First-principles data

formula, symmetry, functional, remark, highest zone-center phonon frequency [cm⁻¹]
rhombohedral Y2Ga2AlN5, "R-3m, No. 166", MACE-MPA-0+D3(BJ) (machine-learned potential), without LO-TO splitting, 640